[r²SCAN+rVV10] α-cristobalite SiO2(101) surface with 4.9 single silanol groups per nm², band of the umbrella of CH3 bonded to N (one mode per cell) at the reacting site before the step O-Hf(NEtMe)(OH)2* + H2O → O-Hf(OH)3* + HNEtMe (earlier: Hf(NEtMe)4 binds at O-H and loses NEtMe as HNEtMe, then H2O replaces the grafted group's NEtMe with OH, releasing HNEtMe (twice)), 1.6 nm² supercell (remark: such values missed their lab check in r2SCAN+rVV10): harmonic wavenumber = 1444 cm-1